{"formula": "bare (1̄11) surface of monoclinic HfO₂", "case": "C atom (bonded to H, 2 C and Ru, and to Hf of the surface) of intact adsorbed Ru(EtCp)2, adsorbate coverage of 0.76 per nm²", "xc": "PBEsol ΔSCF on r²SCAN+rVV10 geometries", "remark": "not checked against measurements", "core-level C 1s binding-energy shift (relative to C bonded to H, 2 C and Ru in gaseous Ru(EtCp)2, 1.43, 1.43 and 2.18 Å from its heavy neighbours) [eV]": -0.08}
{"formula": "theta-copper dialuminide", "case": "Au substitutional on Al (Au_Al)", "xc": "PBEsol", "remark": "not checked against measurements", "minimum principal component of the elastic dipole tensor (positive = expansive) [eV]": -2.1, "P_2, elastic dipole tensor eigenvalue with P_1 ≤ P_2 ≤ P_3 (positive for expansion) [eV]": 0.4, "largest principal value of the elastic dipole tensor (positive for lattice expansion) [eV]": 3.0}
{"formula": "C", "sg": "Fd-3m", "case": "interstitial C next to interstitial H, charge +1, Cs symmetry, local vibrational mode: the 3rd highest of 6 found about its light atoms, a bend or wag of H across its bond to C", "xc": "r2SCAN", "mode frequency (harmonic) [cm⁻¹]": 1832, "harmonic vibrational wavenumber after ¹²C → ¹³C isotopic substitution of the defect's C [cm⁻¹]": 1807, "ω_harm (¹²C → ¹³C at one C 1.30 Å from defect C) [cm⁻¹]": 1813}
{"formula": "4H-silicon carbide", "case": "Ir interstitial (Irᵢ), most stable geometry for each charge state", "xc": "HSE06", "remark": "not checked against measurements", "E(0/+1) - E_VBM [eV]": 1.81, "dε(+1/0)/dP, referenced to the VBM [meV/GPa]": 1, "pressure coefficient of E_C − ε(+1/0) [meV/GPa]": 1}